First-principles data

Calculations on LiIn₂PaS₆ in R3 with r2SCAN yield an E_f of -1.19 eV atom⁻¹.
Calculations on Mn₂OF₂ in C2/c with r2SCAN+U yield an E_f of -2.52 eV atom⁻¹.
With r2SCAN, we obtain for Pd2CuAl4 in P4/mmm an E_f of -0.60 eV atom⁻¹.
With r2SCAN+rVV10, we obtain for La₄SnSb₂Te in I-4m2 an E_f of -1.48 eV atom⁻¹.
Calculations on Cs₂CuMnI₆ in I4/mmm with r2SCAN+U+rVV10 yield an E_f of -1.00 eV atom⁻¹.
With r2SCAN, we obtain for TaCrAl in Amm2 an E_f of -0.17 eV atom⁻¹.
With r2SCAN+rVV10, we obtain for CsTlTiBr₆ in P312 an E_f of -1.38 eV atom⁻¹.
With r2SCAN+rVV10, we obtain for C₄H₈Cl₄NOP in P2₁/c an E_f of -0.47 eV atom⁻¹.
With r2SCAN, we obtain for TiNb2Sn in P4/mmm an E_f of -0.24 eV atom⁻¹.
With r2SCAN, we obtain for BaMgPdZn in R3m an E_f of -0.44 eV atom⁻¹.
With r2SCAN, we obtain for La₃RhSn in Amm2 an E_f of -0.75 eV atom⁻¹.
Calculations on Sr2MgZn7 in P-4m2 with r2SCAN yield an E_f of -0.22 eV atom⁻¹.
With r2SCAN, we obtain for NaPrCr₂O₈ in I-4m2 an E_f of -2.38 eV atom⁻¹.
With r2SCAN+rVV10, we obtain for BaHgUBr₆ in P-31c an E_f of -1.62 eV atom⁻¹.
With r2SCAN+U, we obtain for Li₄CuCo₅O₁₂ in C2/m an E_f of -1.39 eV atom⁻¹.
Calculations on LaBrCl in Cmcm with r2SCAN+rVV10 yield an E_f of -2.28 eV atom⁻¹.
With r2SCAN, we obtain for Au3O2(CO3)2 in P21/c an E_f of -0.67 eV atom⁻¹.
With r2SCAN, we obtain for Zr₃IrPt₂Zn₃ in P-62m an E_f of -0.81 eV atom⁻¹.
With r2SCAN+rVV10, we obtain for ZnRe2O8·4H2O in P-1 an E_f of -1.40 eV atom⁻¹.
Calculations on La₂C₂F in C2/c with r2SCAN yield an E_f of -1.45 eV atom⁻¹.
With r2SCAN, we obtain for LiLaMo₂O₈ in I-4 an E_f of -2.60 eV atom⁻¹.
Calculations on Ca2Ni3RhSb4 in P-4m2 with r2SCAN yield an E_f of -0.58 eV atom⁻¹.
With r2SCAN+rVV10, we obtain for Pb5CdTe6 in C2/m an E_f of -0.47 eV atom⁻¹.
With r2SCAN+U, we obtain for ZnFeNpO6 in P-31c an E_f of -1.96 eV atom⁻¹.
With r2SCAN, we obtain for YMn₂B₂ in C2/c an E_f of -0.33 eV atom⁻¹.
Calculations on Sr₂PdPt₂ in C2/c with r2SCAN yield an E_f of -0.80 eV atom⁻¹.
With r2SCAN+U+rVV10, we obtain for KMnRhCl₆ in P312 an E_f of -1.41 eV atom⁻¹.
With r2SCAN+rVV10, we obtain for Hf₃VS₈ in C2/m an E_f of -1.56 eV atom⁻¹.
With r2SCAN, we obtain for Hf₂CAs in R3m an E_f of -1.04 eV atom⁻¹.
Calculations on Tl₃Mn₂HfTe₆ in C2/m with r2SCAN+rVV10 yield an E_f of -0.56 eV atom⁻¹.
With r2SCAN+rVV10, we obtain for C₃H₃N₇O₃ in P-1 an E_f of 0.03 eV atom⁻¹.
Calculations on LiAg₃Np₂S₆ in C2/m with r2SCAN yield an E_f of -1.14 eV atom⁻¹.